DFT results

| formula | symmetry | system | functional | result | experimental value |
|---|---|---|---|---|---|
| YGe3N3 | P6322 | - | r²SCAN | density 4.94 g/cm³; energy above competing phases 224 meV/atom; cohesive energy 4.72 eV/atom | - |
| Ga₂NbO₅ | Cc | - | r²SCAN | density 5.50 g/cm³; energy above competing phases 38 meV/atom; cohesive energy 5.62 eV/atom | - |
| K₃FeO₂ | P4₁2₁2 | - | r²SCAN | density 2.56 g/cm³; energy above competing phases 36 meV/atom; cohesive energy 3.39 eV/atom | - |
| TiFe4ZnSi2 | P4/mmm | - | r²SCAN | density 7.18 g/cm³; energy above competing phases 146 meV/atom; cohesive energy 4.48 eV/atom; states at Fermi level 0.44 per eV per atom | - |
| Ti₂TaS₅ | Aem2 | - | r²SCAN+rVV10 | density 5.02 g/cm³; energy above competing phases 9 meV/atom; cohesive energy 5.70 eV/atom; states at Fermi level 0.40 per eV per atom | - |
| FeSc₂TaS₆ | I4₁/amd | - | r²SCAN+rVV10 | density 4.19 g/cm³; energy above competing phases 93 meV/atom; cohesive energy 5.52 eV/atom; states at Fermi level 0.21 per eV per atom | - |
| paramontroseite VO2 | Pnma | no spin | r²SCAN+U | density 4.41 g/cm³; states at Fermi level 1.167 per eV per atom | VO2 (paramontroseite, orthorhombic, Pnma): density = 4 g/cm³ |
| Ba₃WInP₄ | I4/mcm | - | r²SCAN | density 5.32 g/cm³; energy above competing phases 284 meV/atom; cohesive energy 4.04 eV/atom; states at Fermi level 0.58 per eV per atom | - |